When W-for-Al substitution at the (211) twin boundary in θ-CuAl₂ (on the most open Al site of the GB, 1 solute/0.74 nm²) is calculated with r²SCAN (remark: not checked against measurements), the segregation energy relative to a substitutional site in bulk CuAl₂ (negative = favorable segregation) is -0.13 eV.